Computed values

Calculations on an O atom (neighbours In at 2.15 Å (which has 6 O), In at 2.18 Å (5 O), In at 2.21 Å (5 O), In at 2.26 Å (5 O), Zn at 2.47 Å (4 O); 2.55 Å from the defect) at interstitial H (charge -1; as H on metal; nearest metals Zn at 1.7 Å, In at 1.9 Å, Zn at 2.9 Å, In at 2.9 Å and In at 3.4 Å) in amorphous InGaZnO4 of low density (5.53 g/cm³) with DFT-r2SCAN (remark: not checked against measurements; a learned potential made the glass; usually not the lowest form at this charge; without the cell's charged background, about 0.2 eV higher per unit of positive charge; with the core hole its sign may differ) yield an O 1s XPS binding energy shift (initial-state approximation) referenced to the mean of all O sites in the defect-free film of -0.77 eV and a change in the atom's initial-state O 1s binding energy on introducing the defect of -0.52 eV.